DFT results

We ran HSE06 on an O vacancy near the interface of amorphous ZrO2 on amorphous Al2O3 (5.4 Å into the amorphous ZrO2 from interface 1) (remark: one site in one model; the glass itself may hold the carrier; a lower structure may be missing; this method missed its lab check) and found that its E(+2/0) − EV, with EV of amorphous ZrO2 is 4.11 eV.